Computed values

crystal & space group & functional & remark & result \\
\hline
AgGa5Te8 & P-42m & r2SCAN meta-GGA & - & reciprocal of the direction-averaged inverse hole effective mass 0.661 m0 \\
LuSeCl & F-43m & vdW-DF-C09 & - & reciprocal of the direction-averaged inverse hole effective mass 0.580 m0; isotropic shear modulus μ (Hill approximation) 19.39 GPa; modulus of elasticity (Hill average) 53.44 GPa; elastic stiffness constant C$_{11}$ 164.6 GPa; elastic stiffness constant C$_{12}$ 27.46 GPa \\
K2SrSnS4 & I-42m & DFT (PBEsol) & - & reciprocal of the direction-averaged inverse hole effective mass 1.492 m0; elastic stiffness constant C$_{11}$ 51.08 GPa; elastic stiffness constant C$_{12}$ 2.38 GPa; elastic stiffness constant C$_{13}$ 10.38 GPa; elastic stiffness constant C$_{33}$ 80.13 GPa \\
LiAlSe2 & R-3m & BEEF-vdW & - & reciprocal of the direction-averaged inverse hole effective mass 0.523 m0; isotropic shear modulus μ (Hill approximation) 36.46 GPa; modulus of elasticity (Hill average) 88.43 GPa; elastic stiffness constant C$_{11}$ 126.9 GPa; elastic stiffness constant C$_{12}$ 31.42 GPa \\
CaPbCdO$_{2}$Cl$_{2}$ & Cm, No. 8 & r2SCAN meta-GGA & doubtful & reciprocal of the direction-averaged inverse hole effective mass 1.107 m0 \\
Ca$_{4}$As$_{2}$ClI & R$\bar{3}$m, No. 166 & mBEEF & - & reciprocal of the direction-averaged inverse hole effective mass 0.743 m0 \\
SrN$_{3}$F & P2$_{1}$/m, No. 11 & r2SCAN+D3(BJ) & doubtful & reciprocal of the direction-averaged inverse hole effective mass 2.280 m0 \\
Li$_{4}$CuNI$_{2}$ & Immm, No. 71 & DFT-LDA & doubtful & reciprocal of the direction-averaged inverse hole effective mass 1.103 m0 \\
PNO2Br6 & C2/m & r2SCAN+D3(BJ) & doubtful & reciprocal of the direction-averaged inverse hole effective mass 1.879 m0 \\
Sr3Y2Ag2O5Se2 & I4/mmm & r2SCAN meta-GGA & - & reciprocal of the direction-averaged inverse hole effective mass 0.881 m0 \\
Sn$_{3}$ZnO$_{4}$ & Amm2, No. 38 & rVV10 & - & reciprocal of the direction-averaged inverse hole effective mass 0.856 m0; isotropic shear modulus μ (Hill approximation) 18.39 GPa; modulus of elasticity (Hill average) 46.67 GPa; ν (Hill average) 0.269 \\
BeZn2HgTe4 & P-42m & DFT-LDA & - & reciprocal of the direction-averaged inverse hole effective mass 0.166 m0 \\
HfZrTiSeS$_{5}$ & Cm, No. 8 & HSE06+D3(BJ) & - & reciprocal of the direction-averaged inverse hole effective mass 0.500 m0 \\
ScAl4N5 & I-4m2 & r2SCAN meta-GGA & doubtful & reciprocal of the direction-averaged inverse hole effective mass 1.307 m0 \\
RbBa$_{2}$TaO$_{5}$ & Immm, No. 71 & optB88-vdW & doubtful & reciprocal of the direction-averaged inverse hole effective mass 3.304 m0 \\
BeAg2I4 & No. 121 & DFT-LDA & - & reciprocal of the direction-averaged inverse hole effective mass 0.562 m0 \\
KRb2InCl6 & No. 148 & MGGAC & doubtful & reciprocal of the direction-averaged inverse hole effective mass 3.389 m0 \\
NbRuBi & F$\bar{4}$3m, No. 216 & OFR2 & - & reciprocal of the direction-averaged inverse hole effective mass 0.655 m0 \\
Na$_{3}$Ba$_{2}$CaP$_{2}$As & Amm2, No. 38 & MGGAC & - & reciprocal of the direction-averaged inverse hole effective mass 0.496 m0 \\
LiAgTa2O6 & R3 & r2SCAN+D3(BJ)-ATM & doubtful & reciprocal of the direction-averaged inverse hole effective mass 1.869 m0 \\
InFeCl6 & P-1 & DFT (PBEsol) & doubtful & reciprocal of the direction-averaged inverse hole effective mass 1.431 m0 \\
Zr$_{2}$HgI$_{2}$Br$_{2}$ & C2/m, No. 12 & r2SCAN meta-GGA & - & reciprocal of the direction-averaged inverse hole effective mass 1.210 m0 \\
YAgOS & R$\bar{3}$m, No. 166 & AM05 & - & reciprocal of the direction-averaged inverse hole effective mass 1.352 m0 \\
RbKNa2Se2 & P4mm & TM & doubtful & reciprocal of the direction-averaged inverse hole effective mass 1.266 m0 \\
In$_{3}$GaS$_{2}$Se$_{4}$ & Cm, No. 8 & r2SCAN meta-GGA & - & reciprocal of the direction-averaged inverse hole effective mass 0.484 m0; maximum phonon frequency at Γ (simulation cell) 367.0 1/cm; mixing energy relative to In$_{2}$SSe$_{2}$ and Ga$_{2}$SSe$_{2}$ in the I41md structure -0.243 meV atom⁻¹ \\
InScAl$_{3}$Sb$_{5}$ & Imm2, No. 44 & TM & - & reciprocal of the direction-averaged inverse hole effective mass 0.421 m0 \\
SrY2O4 & Cmcm & DFT (PBEsol) & doubtful & reciprocal of the direction-averaged inverse hole effective mass 1.391 m0 \\
RbAg3TeSe & P3m1 & r2SCAN meta-GGA & - & reciprocal of the direction-averaged inverse hole effective mass 0.554 m0; maximum phonon frequency at Γ (simulation cell) 246.6 1/cm \\
Na2BaO2 & P-3m1 & r2SCAN meta-GGA & doubtful & reciprocal of the direction-averaged inverse hole effective mass 1.821 m0 \\
CaAg$_{2}$SnTe$_{4}$ & I$\bar{4}$2m, No. 121 & r2SCAN meta-GGA & - & reciprocal of the direction-averaged inverse hole effective mass 0.400 m0 \\
BaYAgS$_{3}$ & Cmcm, No. 63 & DFT-LDA & - & reciprocal of the direction-averaged inverse hole effective mass 0.500 m0; isotropic shear modulus μ (Hill approximation) 33.73 GPa; modulus of elasticity (Hill average) 85.83 GPa; ν (Hill average) 0.273; polycrystalline longitudinal sound velocity 4.531 km/s \\
SrPbBrCl$_{3}$ & Pmm2, No. 25 & r2SCAN meta-GGA & doubtful & reciprocal of the direction-averaged inverse hole effective mass 1.142 m0 \\